{"formula": "AgBaTeF", "sg": "P4/nmm, tetragonal", "xc": "r²SCAN and r²SCAN+rVV10", "wavenumber of the highest-lying longitudinal polar phonon [cm⁻¹]": 319}
{"formula": "CuBiSrS3", "sg": "Cmcm, orthorhombic", "xc": "DFT (r2SCAN)", "wavenumber of the highest-lying longitudinal polar phonon [cm⁻¹]": 278}
{"formula": "GaCoF5", "sg": "C2/c, monoclinic", "xc": "r²SCAN+U and HSE06", "wavenumber of the highest-lying longitudinal polar phonon [cm⁻¹]": 701}
{"formula": "tetragonal double perovskite barium holmium tantalate", "xc": "DFT (r2SCAN)", "wavenumber of the highest-lying longitudinal polar phonon [cm⁻¹]": 690}
{"formula": "Rb2ZnH4", "sg": "Pnma", "xc": "DFT (r2SCAN)", "wavenumber of the highest-lying longitudinal polar phonon [cm⁻¹]": 1559}
{"formula": "magnesium hexafluoroantimonate", "sg": "C2, monoclinic", "xc": "r²SCAN and r²SCAN+rVV10", "wavenumber of the highest-lying longitudinal polar phonon [cm⁻¹]": 733}
{"formula": "SnBaSi2O6", "sg": "Cmcm, orthorhombic", "xc": "DFT (r2SCAN)", "wavenumber of the highest-lying longitudinal polar phonon [cm⁻¹]": 1193}
{"formula": "Cr4AlCuS8", "sg": "F-43m, cubic", "xc": "r²SCAN and HSE06", "wavenumber of the highest-lying longitudinal polar phonon [cm⁻¹]": 452}
{"formula": "MnCu5F12", "sg": "C2/m, monoclinic", "xc": "PBEsol+U", "wavenumber of the highest-lying longitudinal polar phonon [cm⁻¹]": 569}
{"formula": "delafossite CuSmO2", "xc": "DFT (r2SCAN)", "wavenumber of the highest-lying longitudinal polar phonon [cm⁻¹]": 714}
{"formula": "NH4NaMnP2O7·3H2O", "sg": "Cc, monoclinic", "xc": "r²SCAN+U and HSE06", "wavenumber of the highest-lying longitudinal polar phonon [cm⁻¹]": 3613}
{"formula": "MoW2Se2S4", "sg": "P-6m2, hexagonal", "xc": "r²SCAN and r²SCAN+rVV10", "wavenumber of the highest-lying longitudinal polar phonon [cm⁻¹]": 433}
{"formula": "C6H8BKN4", "sg": "Cmc21, orthorhombic", "xc": "r²SCAN and r²SCAN+rVV10", "wavenumber of the highest-lying longitudinal polar phonon [cm⁻¹]": 3243}
{"formula": "CdTbRbTe3", "sg": "Cmcm, orthorhombic", "xc": "r²SCAN and r²SCAN+rVV10", "wavenumber of the highest-lying longitudinal polar phonon [cm⁻¹]": 173}
{"formula": "cesium hexachlororuthenate", "sg": "Fm-3m, cubic", "xc": "r²SCAN+rVV10 and HSE06", "wavenumber of the highest-lying longitudinal polar phonon [cm⁻¹]": 342}
{"formula": "Ga2BaSe4", "sg": "Cccm, orthorhombic", "xc": "r²SCAN and r²SCAN+rVV10", "wavenumber of the highest-lying longitudinal polar phonon [cm⁻¹]": 279}
{"formula": "CuGaSeS", "sg": "I212121", "xc": "DFT (r2SCAN)", "wavenumber of the highest-lying longitudinal polar phonon [cm⁻¹]": 354}
{"formula": "NaZnSiO4H", "sg": "P212121, orthorhombic", "xc": "DFT (r2SCAN)", "wavenumber of the highest-lying longitudinal polar phonon [cm⁻¹]": 2924}
{"formula": "Eu2(CN2)Cl2", "sg": "C2/m", "xc": "r²SCAN and HSE06", "wavenumber of the highest-lying longitudinal polar phonon [cm⁻¹]": 2112}
{"formula": "Cr(BF4)F", "sg": "C2/c", "xc": "r²SCAN+U and HSE06", "wavenumber of the highest-lying longitudinal polar phonon [cm⁻¹]": 1210}
{"formula": "silver lanthanum molybdate", "sg": "I-4, tetragonal", "xc": "DFT (r2SCAN)", "wavenumber of the highest-lying longitudinal polar phonon [cm⁻¹]": 896}
{"formula": "MgAgP2O7", "sg": "C2, monoclinic", "xc": "r²SCAN and HSE06", "wavenumber of the highest-lying longitudinal polar phonon [cm⁻¹]": 1246}
{"formula": "InCr(BO3)2", "sg": "R-3", "xc": "r²SCAN+U and HSE06", "wavenumber of the highest-lying longitudinal polar phonon [cm⁻¹]": 1398}
{"formula": "monoclinic Mo5UO16", "xc": "r²SCAN+U and HSE06", "wavenumber of the highest-lying longitudinal polar phonon [cm⁻¹]": 1023}